Relaxed structures from a DFT study of interstitial C near the interface of SiO2 on the polar faces of 4H-SiC (model 3)

They can include metastable forms and reference structures, such as a clean host or a free molecule. Learned potentials proposed many of the starting structures, and made any amorphous part.

A periodic cell (C92H8O62Si119), relaxed in r2SCAN:
281
Lattice="11.0972 0 0 -0.4268 11.089 0 -0.2774 0.1456 26.3739" pbc="T T T"
C 7.956 0.805 0.465
C 10.158 3.102 0.503
C 0.109 0.026 0.556
C 7.135 3.771 0.629
C 4.124 4.507 0.597
C 3.277 7.498 0.579
C 5.527 9.669 0.643
Si 9.791 1.282 0.666
C 5.029 1.538 0.693
C 1.981 2.196 0.708
C 1.162 5.243 0.732
C 6.321 6.724 0.743
C 9.302 5.987 0.778
C 0.328 8.197 0.799
C 8.523 9.001 0.801
C 2.438 10.417 0.817
Si 3.724 2.765 1.229
Si 6.749 2.04 1.258
Si 0.73 3.504 1.273
Si 8.855 4.249 1.262
Si 5.856 4.994 1.28
Si 2.871 5.756 1.257
Si 8.037 7.226 1.334
Si 5.023 7.962 1.278
Si 7.215 10.228 1.338
Si 4.207 10.893 1.275
Si -0.1 6.476 1.363
Si 2.029 8.669 1.365
Si 10.22 9.499 1.404
Si 1.616 0.563 1.56
C 9.643 0.767 2.331
C 6.761 2.023 3.175
C 3.73 2.764 3.155
C 0.749 3.497 3.187
C 8.866 4.242 3.177
C 5.868 4.982 3.175
C 2.89 5.738 3.169
C -0.089 6.458 3.246
C 8.024 7.229 3.222
C 5.014 7.946 3.181
C 7.153 10.168 3.234
C 4.176 10.896 3.191
C 2.047 8.677 3.254
C 10.198 9.417 3.295
C 1.595 0.554 3.371
C 9.733 1.312 3.6
Si 5.448 3.255 3.803
Si 2.466 4.009 3.81
Si 10.573 4.736 3.845
Si 7.584 5.488 3.816
Si 4.591 6.219 3.818
Si 6.721 8.44 3.841
Si 6.313 0.299 3.85
Si 3.342 1.046 3.866
Si 8.411 2.585 3.913
Si 1.616 6.952 3.865
Si 9.74 7.694 3.88
Si 3.75 9.172 3.853
Si 0.769 9.889 3.948
Si 8.876 10.618 3.898
Si 0.378 1.84 3.981
C 6.309 0.289 5.748
C 5.445 3.248 5.71
C 2.46 3.996 5.722
C 10.576 4.725 5.749
C 7.585 5.467 5.722
C 4.59 6.209 5.72
C 6.718 8.414 5.741
C 3.329 1.036 5.76
C 0.345 1.785 5.834
C 8.423 2.521 5.785
C 1.615 6.947 5.761
C 9.726 7.676 5.773
C 3.744 9.167 5.753
C 0.761 9.899 5.825
C 8.857 10.581 5.82
Si 5.87 4.977 6.343
Si 1.623 0.539 6.428
Si 9.709 1.247 6.386
Si 6.714 2.015 6.371
Si 3.741 2.767 6.361
Si 0.765 3.515 6.407
Si 8.868 4.247 6.378
Si 2.891 5.716 6.371
Si -0.091 6.454 6.39
Si 8.01 7.193 6.367
Si 5.016 7.927 6.371
Si 2.044 8.666 6.412
Si 10.142 9.392 6.437
Si 7.156 10.125 6.395
Si 4.177 10.887 6.382
C 6.716 2.01 8.249
C 3.734 2.763 8.248
C 5.866 4.977 8.233
C 1.61 0.543 8.316
C 9.717 1.268 8.268
C 0.764 3.509 8.29
C 8.875 4.245 8.254
C 2.885 5.715 8.266
C -0.086 6.464 8.285
C 8.015 7.194 8.256
C 5.01 7.923 8.263
C 2.039 8.665 8.305
C 10.153 9.402 8.326
C 7.147 10.127 8.281
C 4.162 10.883 8.269
Si 7.156 3.746 8.845
Si 8.007 0.77 8.876
Si 5.001 1.526 8.882
Si 2.043 2.274 8.929
Si 10.147 2.992 8.886
Si 4.155 4.48 8.89
Si 1.184 5.233 8.925
Si 9.303 5.974 8.894
Si 6.309 6.704 8.874
Si 3.309 7.428 8.928
Si 8.444 8.905 8.933
Si 5.441 9.647 8.898
Si 2.46 10.39 8.93
Si 10.563 11.134 8.944
Si 0.335 8.184 8.96
C 8 0.761 10.748
C 7.159 3.747 10.709
C 4.99 1.526 10.766
C 2.044 2.28 10.838
C 10.147 2.984 10.766
C 4.145 4.481 10.787
C 1.176 5.234 10.825
C 9.318 5.977 10.78
C 6.316 6.706 10.755
C 3.298 7.423 10.841
C 8.453 8.895 10.848
C 5.437 9.64 10.783
C 2.453 10.396 10.823
C 0.338 8.199 10.881
C 10.554 11.145 10.855
Si 6.719 2.013 11.295
Si 8.878 4.239 11.322
Si 5.872 4.977 11.319
Si 9.664 1.284 11.44
Si 0.738 3.508 11.424
Si 5.021 7.91 11.404
Si 7.151 10.128 11.4
Si 4.167 10.882 11.405
Si 1.604 0.55 11.452
Si 3.759 2.772 11.479
Si 2.871 5.694 11.486
Si -0.087 6.47 11.479
Si 8.021 7.151 11.45
Si 2.049 8.687 11.506
Si 10.148 9.428 11.528
C 6.712 1.993 13.106
C 8.902 4.249 13.145
C 5.853 4.982 13.137
C 1.604 0.584 13.335
C 0.707 3.513 13.304
C 5.025 7.877 13.279
C 7.136 10.105 13.275
C 4.186 10.879 13.287
C 9.61 1.294 13.366
C 2.863 5.672 13.447
C -0.065 6.482 13.399
C 8.024 7.105 13.379
C 2.078 8.717 13.442
C 3.789 2.778 13.461
C 10.152 9.454 13.493
Si 6.318 0.328 13.781
Si 3.358 1.021 13.93
Si 0.237 1.79 13.856
Si 8.28 2.649 13.874
Si 5.645 3.296 13.905
Si 10.51 4.753 13.897
Si 7.533 5.261 13.896
Si 4.629 6.135 13.877
Si 6.736 8.348 13.86
Si 1.648 6.991 14.048
Si 9.713 7.678 14.032
Si 3.851 9.157 13.977
Si 8.774 10.656 14.011
Si 2.386 3.911 14.055
Si 0.803 9.989 14.081
C 7.16 3.725 15.124
O 6.431 0.542 15.398
O 0.089 1.862 15.469
O 10.205 4.815 15.528
O 4.845 5.936 15.491
H 9.699 7.645 15.515
O 6.696 8.248 15.487
O 3.419 0.843 15.554
O 4.218 9.142 15.611
O 8.45 10.671 15.646
O 2.047 3.636 15.691
O 1.769 7.192 15.686
O 1.008 10.24 15.728
H 7.167 3.719 16.209
Si 1.011 2.644 16.536
Si 5.539 8.742 16.509
Si 7.099 11.095 16.459
Si 2.393 0.165 16.605
Si 10.504 4.873 17.112
Si 4.697 6.043 17.087
Si 1.854 6.75 17.241
O 6.292 9.946 17.296
O 1.702 1.444 17.353
O 7.893 1.209 17.453
O 0 3.424 17.53
O 0.574 5.872 17.513
O 3.164 5.861 17.506
O 5.194 7.53 17.523
O 5.501 4.86 17.814
O 2.719 10.525 17.82
O 9.307 5.48 18.025
O 1.82 7.849 18.427
Si 7.587 1.663 18.95
O 7.025 3.174 19.016
Si 5.712 4.094 19.218
Si 9.616 6.258 19.442
O 10.495 7.639 19.427
Si 2.566 10.524 19.431
O 4.453 3.163 19.636
O 6.516 0.67 19.672
Si 0.896 8.214 19.721
O 8.987 1.601 19.76
O 1.138 9.827 19.837
O 3.814 9.604 19.922
O 8.165 6.664 20.005
O 3.051 0.929 20.074
O 10.414 5.16 20.349
O 5.973 5.199 20.366
O 5.862 7.854 20.483
Si 3.839 2.167 20.77
Si 6.76 6.547 20.783
Si 4.765 8.913 21.029
O 1.343 7.622 21.173
Si 6.271 0.577 21.285
Si 9.046 1.678 21.365
O 5.025 1.524 21.671
O 5.582 10.134 21.733
O 2.921 3.034 21.773
O 9.393 3.174 21.819
Si 10.343 4.476 21.81
O 10.135 0.652 21.959
O 7.605 1.201 21.964
O 3.809 8.103 22.039
O 2.768 5.685 22.087
Si 2.455 7.264 22.296
O 0.677 4.112 22.439
O 7.102 6.415 22.364
Si 2.278 4.241 22.628
O 9.633 5.548 22.767
O 8.796 9.624 23.239
Si 8.252 6.012 23.415
Si 9.531 11.059 23.404
O 2.003 7.592 23.857
O -0.074 11.066 24.033
O 2.677 4.195 24.214
O 8.689 7.283 24.291
O 8.996 0.818 24.398
Si 8.089 8.748 24.408
O 7.119 2.469 24.517
O 7.744 4.946 24.487
O 6.482 8.648 24.502
O 5.863 11.109 24.515
O 5.25 4.13 24.585
O 4.067 6.402 24.747
O 3.973 9.083 24.651
Si 7.49 1.002 25.015
Si 3.161 7.729 25.043
Si 6.739 3.886 25.146
Si 3.897 4.824 25.103
Si 5.38 9.682 25.152
Si 0.965 0.37 25.466
O 1.468 1.954 25.651
O 1.863 10.518 25.733
H 9.974 3.568 25.828
O 8.573 9.436 25.775
H 4.747 1.66 25.967
H 0.834 5.405 26.006
H 6.069 6.87 26.022
H 9.068 6.168 26.064
H 0.045 8.352 26.074

A periodic cell (C92H8O62Si119), relaxed in r2SCAN:
281
Lattice="11.0972 0 0 -0.4268 11.089 0 -0.2774 0.1456 26.3739" pbc="T T T"
C 8.02 0.826 0.611
C 10.135 3.099 0.611
C 7.128 3.798 0.65
C 4.114 4.532 0.588
C 3.256 7.527 0.563
C 5.48 9.677 0.619
C 0.033 0.095 0.688
C 5.02 1.559 0.677
C 1.953 2.223 0.724
C 1.148 5.279 0.71
C 6.301 6.745 0.739
C 9.288 6.022 0.761
C 0.321 8.219 0.761
C 8.495 9.023 0.775
C 2.404 10.448 0.817
Si 9.782 1.353 1.137
Si 3.71 2.786 1.217
Si 2.856 5.783 1.241
Si 6.734 2.057 1.278
Si 0.723 3.553 1.283
Si 8.848 4.294 1.273
Si 5.843 5.014 1.283
Si -0.115 6.507 1.345
Si 8.019 7.248 1.321
Si 4.993 7.976 1.267
Si 7.142 10.212 1.294
Si 4.176 10.917 1.257
Si 2.011 8.699 1.359
Si 10.214 9.493 1.361
Si 1.607 0.581 1.59
C 9.76 1.413 3.017
C 3.721 2.788 3.147
C 6.732 2.041 3.174
C 0.754 3.559 3.182
C 8.856 4.288 3.173
C 5.855 5.005 3.175
C 2.874 5.769 3.153
C -0.112 6.517 3.231
C 8.005 7.251 3.213
C 4.982 7.966 3.166
C 10.127 9.5 3.243
C 7.116 10.169 3.157
C 4.159 10.913 3.178
C 2.006 8.71 3.252
C 1.603 0.575 3.387
Si 8.804 10.824 3.612
Si 6.303 0.31 3.824
Si 0.321 1.854 3.848
Si 8.453 2.554 3.778
Si 5.442 3.273 3.797
Si 2.463 4.04 3.8
Si 10.566 4.783 3.829
Si 7.575 5.506 3.811
Si 4.571 6.236 3.808
Si 6.694 8.444 3.814
Si 3.719 9.194 3.841
Si 3.338 1.07 3.863
Si 1.598 6.981 3.854
Si 9.706 7.761 3.867
Si 0.711 9.931 3.941
C 9.339 0.12 5.331
C 6.314 0.259 5.727
C 0.445 1.905 5.746
C 8.463 2.586 5.695
C 5.468 3.241 5.699
C 2.501 4.035 5.709
C 10.594 4.759 5.734
C 7.578 5.485 5.713
C 4.566 6.189 5.71
C 6.611 8.314 5.707
C 3.72 9.173 5.745
C 3.341 1.05 5.754
C 1.613 6.968 5.755
C 9.723 7.673 5.772
C 0.725 9.924 5.835
C 8.728 10.134 6.119
Si 9.864 1.502 6.327
Si 6.767 2.003 6.322
Si 3.761 2.78 6.349
Si 8.877 4.288 6.339
Si 5.871 4.975 6.33
Si 1.623 0.582 6.395
Si 0.823 3.58 6.373
Si 2.891 5.729 6.365
Si -0.08 6.46 6.385
Si 7.989 7.193 6.355
Si 4.951 7.884 6.361
Si 2.032 8.684 6.411
Si 6.976 9.963 6.405
Si 4.168 10.892 6.371
Si 10.229 9.287 6.602
C 9.751 1.266 8.201
C 6.743 2.008 8.208
C 3.751 2.769 8.237
C 8.889 4.248 8.226
C 5.875 4.978 8.222
C 8.021 7.197 8.246
C 1.62 0.555 8.293
C 0.785 3.519 8.267
C 2.892 5.72 8.263
C -0.072 6.467 8.287
C 5.005 7.917 8.258
C 2.047 8.667 8.309
C 7.133 10.104 8.287
C 4.168 10.883 8.259
C 10.202 9.365 8.438
Si 8.027 0.764 8.82
Si 7.172 3.745 8.82
Si 5.021 1.529 8.857
Si 2.059 2.282 8.913
Si 10.168 2.999 8.862
Si 4.166 4.484 8.88
Si 1.195 5.233 8.922
Si 9.314 5.975 8.883
Si 6.314 6.703 8.865
Si 3.315 7.428 8.931
Si 5.428 9.639 8.907
Si 2.466 10.397 8.92
Si -0.509 11.137 8.938
Si 0.374 8.159 9.019
Si 8.451 8.893 8.951
C 8.023 0.756 10.709
C 5.008 1.525 10.745
C 10.161 2.982 10.744
C 7.174 3.745 10.687
C 6.328 6.705 10.747
C -0.101 0.059 10.848
C 2.059 2.28 10.824
C 4.158 4.481 10.777
C 1.188 5.231 10.822
C 9.331 5.976 10.772
C 3.31 7.422 10.842
C 5.443 9.637 10.785
C 2.462 10.397 10.817
C 0.364 8.185 10.918
C 8.462 8.89 10.856
Si 6.739 2.009 11.27
Si 8.891 4.236 11.306
Si 5.886 4.974 11.305
Si 1.618 0.553 11.446
Si 9.678 1.283 11.423
Si 0.752 3.504 11.413
Si 8.032 7.145 11.449
Si 5.033 7.906 11.403
Si 7.163 10.13 11.389
Si 4.178 10.885 11.397
Si 3.775 2.771 11.463
Si 2.884 5.691 11.482
Si -0.073 6.46 11.491
Si 2.07 8.687 11.518
Si 10.164 9.426 11.529
C 6.73 1.989 13.083
C 8.916 4.246 13.13
C 5.868 4.98 13.123
C 1.617 0.584 13.329
C 0.719 3.51 13.294
C 5.04 7.875 13.276
C 7.15 10.107 13.266
C 4.199 10.88 13.279
C 9.623 1.294 13.351
C 3.804 2.776 13.447
C 2.877 5.67 13.442
C -0.053 6.475 13.406
C 8.038 7.101 13.376
C 2.097 8.719 13.447
C 10.165 9.455 13.493
Si 6.333 0.33 13.772
Si 0.249 1.789 13.847
Si 3.372 1.021 13.922
Si 8.294 2.645 13.857
Si 5.66 3.292 13.886
Si 10.521 4.747 13.896
Si 7.547 5.255 13.886
Si 4.645 6.132 13.869
Si 6.752 8.348 13.854
Si 2.399 3.908 14.045
Si 1.663 6.989 14.047
Si 9.725 7.676 14.032
Si 3.868 9.158 13.976
Si 8.787 10.658 14.005
Si 0.818 9.989 14.08
C 7.173 3.716 15.107
O 6.448 0.554 15.388
O 3.434 0.847 15.546
O 0.098 1.862 15.46
O 10.209 4.805 15.525
O 4.863 5.935 15.481
H 9.708 7.646 15.515
O 6.716 8.253 15.481
O 4.237 9.145 15.608
O 8.462 10.682 15.639
O 2.057 3.633 15.68
O 1.79 7.193 15.682
O 1.024 10.243 15.725
H 7.177 3.707 16.192
Si 1.021 2.643 16.528
Si 5.559 8.744 16.505
Si 7.111 11.106 16.455
Si 2.411 0.168 16.6
Si 10.516 4.872 17.109
Si 4.716 6.042 17.077
Si 1.871 6.749 17.236
O 1.714 1.444 17.345
O 6.307 9.953 17.288
O 7.902 1.214 17.458
O 0.013 3.423 17.525
O 0.59 5.869 17.5
O 3.183 5.864 17.501
O 5.217 7.529 17.515
O 5.519 4.853 17.794
O 2.742 10.533 17.814
O 9.322 5.484 18.022
O 1.834 7.852 18.417
Si 7.599 1.667 18.957
O 7.037 3.179 19.022
Si 5.723 4.1 19.207
Si 9.627 6.271 19.437
O 10.505 7.652 19.409
Si 2.584 10.535 19.426
O 4.463 3.172 19.625
O 6.53 0.675 19.682
Si 0.906 8.225 19.707
O 8.999 1.609 19.768
O 1.153 9.836 19.82
O 3.832 9.619 19.922
O 8.175 6.675 20
O 3.062 0.94 20.066
O 5.971 5.223 20.34
O 10.43 5.181 20.349
O 5.883 7.878 20.496
Si 3.847 2.181 20.763
Si 6.769 6.557 20.777
Si 4.778 8.932 21.038
O 1.35 7.633 21.159
Si 6.281 0.597 21.296
Si 9.053 1.702 21.374
O 5.031 1.544 21.67
O 2.925 3.05 21.759
O 9.394 3.205 21.813
Si 10.354 4.499 21.812
O 5.582 10.157 21.754
O 10.14 0.684 21.982
O 7.609 1.232 21.971
O 3.815 8.114 22.035
O 2.773 5.7 22.08
Si 2.458 7.278 22.285
O 0.686 4.126 22.439
O 7.105 6.395 22.356
Si 2.287 4.254 22.621
O 9.65 5.577 22.767
O 8.739 9.664 23.221
Si 8.259 6.017 23.413
Si 9.504 11.081 23.42
O 1.995 7.612 23.84
O -0.121 11.046 24.084
O 2.698 4.207 24.204
O 8.665 7.308 24.274
O 9.02 0.859 24.428
Si 8.051 8.769 24.384
O 7.773 4.941 24.487
O 6.444 8.649 24.487
O 7.124 2.466 24.615
O 5.273 4.175 24.586
O 3.944 9.134 24.632
O 5.94 11.134 24.612
O 4.06 6.437 24.741
Si 3.148 7.763 25.027
Si 7.572 1.025 25.136
Si 3.907 4.854 25.095
Si 5.364 9.704 25.141
Si 6.751 3.909 25.171
Si 0.839 0.416 25.528
O 1.387 1.988 25.675
O 8.544 9.46 25.75
O 1.755 10.564 25.76
H 9.909 3.356 25.894
H 4.745 1.685 25.952
H 0.816 5.438 25.985
H 9.052 6.199 26.047
H 6.049 6.886 26.017
H 0.052 8.369 26.038

A periodic cell (C92H8O62Si119, charge +1, net moment 1 μB), relaxed in r2SCAN:
281
Lattice="11.0972 0 0 -0.4268 11.089 0 -0.2774 0.1456 26.3739" pbc="T T T"
C 7.924 0.749 0.492
C 7.122 3.751 0.635
C 4.108 4.483 0.588
C 3.256 7.464 0.566
C 5.474 9.631 0.621
C -0.377 11.086 0.635
C 5.007 1.519 0.686
C 1.948 2.164 0.734
C 10.103 2.979 0.687
C 1.14 5.182 0.736
C 6.305 6.699 0.731
C 9.293 5.952 0.769
C 0.337 8.135 0.758
C 8.501 8.973 0.783
C 2.401 10.398 0.828
Si 9.695 1.159 0.872
Si 3.702 2.746 1.224
Si 2.853 5.723 1.248
Si 6.726 2.021 1.255
Si 0.71 3.46 1.328
Si 8.826 4.233 1.293
Si 5.837 4.973 1.275
Si 8.022 7.193 1.316
Si 4.995 7.927 1.262
Si 7.138 10.162 1.292
Si 4.177 10.876 1.265
Si -0.107 6.427 1.351
Si 2.024 8.64 1.355
Si 10.235 9.401 1.356
Si 1.59 0.536 1.59
C 9.625 0.755 2.675
C 6.757 2.033 3.169
C 3.723 2.759 3.156
C 0.775 3.514 3.23
C 8.839 4.331 3.195
C 5.857 4.985 3.173
C 2.891 5.737 3.162
C -0.077 6.433 3.236
C 8.014 7.238 3.206
C 5.003 7.937 3.167
C 2.05 8.667 3.245
C 10.23 9.323 3.249
C 7.131 10.139 3.185
C 4.182 10.891 3.182
C 1.597 0.541 3.396
C 9.833 1.719 3.55
Si 6.318 0.309 3.838
Si 5.434 3.262 3.804
Si 2.488 4.025 3.829
Si 7.557 5.529 3.826
Si 4.584 6.219 3.818
Si 6.701 8.419 3.826
Si 3.752 9.169 3.849
Si 8.871 10.415 3.827
Si 3.356 1.04 3.875
Si 8.341 2.721 3.919
Si 10.576 4.743 3.866
Si 1.621 6.945 3.865
Si 9.745 7.638 3.871
Si 0.781 9.87 3.946
Si 0.491 1.874 4.067
C 6.32 0.307 5.729
C 5.452 3.263 5.707
C 2.48 4.015 5.733
C 7.583 5.494 5.724
C 4.599 6.226 5.716
C 6.731 8.439 5.722
C 3.753 9.178 5.744
C 8.892 10.652 5.702
C 3.347 1.046 5.763
C 8.424 2.552 5.777
C 10.585 4.739 5.761
C 1.623 6.956 5.757
C 9.731 7.692 5.76
C 0.778 9.908 5.816
C 0.395 1.81 5.885
Si 5.874 4.994 6.349
Si 9.735 1.3 6.364
Si 6.717 2.031 6.372
Si 3.754 2.779 6.372
Si 0.79 3.547 6.436
Si 8.873 4.279 6.386
Si 2.905 5.734 6.381
Si -0.08 6.471 6.397
Si 8.016 7.213 6.369
Si 5.026 7.943 6.369
Si 2.058 8.672 6.413
Si 10.164 9.415 6.408
Si 7.169 10.158 6.358
Si 4.19 10.896 6.382
Si 1.654 0.545 6.452
C 9.727 1.284 8.242
C 6.727 2.025 8.241
C 5.873 4.991 8.232
C 8.025 7.212 8.249
C 7.175 10.149 8.243
C 1.629 0.552 8.323
C 3.746 2.777 8.251
C 0.779 3.532 8.303
C 8.882 4.263 8.252
C 2.897 5.732 8.268
C -0.077 6.483 8.283
C 5.025 7.94 8.254
C 2.051 8.68 8.299
C 10.156 9.427 8.293
C 4.178 10.896 8.261
Si 7.163 3.761 8.847
Si 11.001 0.063 8.937
Si 8.021 0.788 8.865
Si 5.012 1.54 8.884
Si 2.057 2.289 8.939
Si 10.158 3.011 8.884
Si 4.164 4.495 8.896
Si 1.196 5.255 8.936
Si 9.312 5.993 8.896
Si 6.32 6.718 8.874
Si 3.322 7.444 8.931
Si 8.456 8.923 8.923
Si 5.461 9.663 8.885
Si 2.478 10.401 8.936
Si 0.343 8.204 8.952
C 8.013 0.775 10.734
C 7.169 3.761 10.704
C 6.327 6.72 10.749
C -0.105 0.071 10.843
C 5.002 1.539 10.763
C 2.056 2.295 10.838
C 10.157 2.997 10.758
C 4.155 4.494 10.787
C 1.187 5.253 10.826
C 9.328 5.992 10.774
C 3.31 7.439 10.836
C 8.465 8.912 10.832
C 5.455 9.655 10.768
C 2.469 10.409 10.821
C 0.346 8.218 10.868
Si 6.731 2.027 11.293
Si 8.888 4.253 11.319
Si 5.883 4.992 11.32
Si 1.617 0.564 11.45
Si 9.675 1.298 11.437
Si 0.749 3.523 11.424
Si 8.032 7.166 11.447
Si 5.034 7.925 11.4
Si 7.165 10.143 11.394
Si 4.183 10.895 11.403
Si 3.771 2.785 11.483
Si 2.883 5.709 11.49
Si -0.077 6.488 11.478
Si 2.061 8.702 11.505
Si 10.158 9.444 11.523
C 6.725 2.005 13.101
C 8.913 4.262 13.138
C 5.865 4.996 13.133
C 1.615 0.596 13.328
C 0.717 3.526 13.3
C 5.036 7.891 13.271
C 7.149 10.118 13.265
C 4.2 10.89 13.281
C 9.621 1.307 13.358
C 2.874 5.686 13.445
C -0.055 6.496 13.393
C 8.036 7.12 13.371
C 2.089 8.73 13.436
C 3.801 2.789 13.459
C 10.162 9.468 13.482
Si 6.332 0.34 13.779
Si 3.369 1.031 13.929
Si 0.248 1.803 13.852
Si 8.293 2.662 13.87
Si 5.657 3.309 13.903
Si 10.52 4.767 13.894
Si 7.545 5.274 13.893
Si 4.641 6.149 13.876
Si 6.747 8.361 13.856
Si 1.657 7.005 14.047
Si 9.723 7.693 14.028
Si 3.862 9.169 13.975
Si 8.786 10.668 14.006
Si 2.396 3.923 14.055
Si 0.813 10.001 14.075
C 7.174 3.738 15.119
O 6.448 0.555 15.394
O 3.428 0.844 15.55
O 0.099 1.871 15.463
O 10.209 4.825 15.52
O 4.857 5.946 15.486
H 9.708 7.663 15.51
O 6.707 8.257 15.48
O 4.229 9.15 15.605
O 8.463 10.68 15.638
O 2.055 3.645 15.686
O 1.774 7.206 15.681
O 1.011 10.251 15.719
H 7.18 3.732 16.204
Si 1.019 2.652 16.534
Si 5.55 8.749 16.506
Si 7.113 11.103 16.457
Si 2.399 0.17 16.602
Si 10.506 4.878 17.107
Si 4.704 6.051 17.084
Si 1.856 6.757 17.235
O 1.712 1.451 17.347
O 6.304 9.954 17.289
O 7.911 1.211 17.454
O 0.004 3.43 17.523
O 0.576 5.878 17.501
O 3.168 5.872 17.496
O 5.205 7.538 17.518
O 5.503 4.864 17.81
O 2.715 10.519 17.815
O 9.305 5.479 18.017
O 1.815 7.852 18.422
Si 7.591 1.662 18.949
O 7.019 3.169 19.011
Si 5.705 4.088 19.21
Si 9.606 6.253 19.438
O 10.485 7.633 19.422
Si 2.561 10.515 19.426
O 4.445 3.156 19.621
O 6.527 0.661 19.67
Si 0.885 8.21 19.713
O 8.987 1.611 19.77
O 1.132 9.821 19.837
O 3.808 9.593 19.917
O 8.156 6.653 20.006
O 3.048 0.919 20.068
O 10.401 5.15 20.345
O 5.962 5.187 20.366
O 5.853 7.842 20.497
Si 3.837 2.159 20.756
Si 6.752 6.532 20.783
Si 4.755 8.906 21.029
O 1.331 7.605 21.163
Si 6.268 0.57 21.279
Si 9.036 1.681 21.373
O 5.025 1.522 21.66
O 5.57 10.129 21.736
O 2.918 3.021 21.764
O 9.379 3.176 21.841
Si 10.338 4.473 21.807
O 10.124 0.653 21.975
O 7.598 1.191 21.973
O 3.793 8.101 22.043
O 2.769 5.672 22.082
Si 2.443 7.25 22.279
O 0.673 4.102 22.432
O 7.096 6.39 22.367
Si 2.274 4.226 22.612
O 9.644 5.555 22.769
O 8.757 9.608 23.227
Si 8.252 5.99 23.409
Si 9.495 11.041 23.402
O 1.98 7.56 23.847
O -0.126 11.029 24.069
O 2.673 4.173 24.204
O 8.659 7.261 24.307
O 8.975 0.79 24.418
Si 8.06 8.727 24.393
O 7.764 4.908 24.483
O 6.452 8.629 24.502
O 5.838 11.095 24.529
O 7.1 2.441 24.552
O 5.254 4.128 24.586
O 3.927 9.074 24.642
O 4.061 6.388 24.745
Si 7.478 0.972 25.028
Si 3.136 7.702 25.022
Si 6.739 3.874 25.145
Si 3.889 4.807 25.087
Si 5.341 9.661 25.125
Si 0.882 0.368 25.497
O 1.377 1.952 25.681
O 8.556 9.419 25.764
O 1.793 10.53 25.758
H 4.731 1.65 25.96
H 9.895 3.3 25.974
H 0.813 5.319 26.01
H 6.051 6.844 26.009
H 0.076 8.276 26.034
H 9.058 6.129 26.054
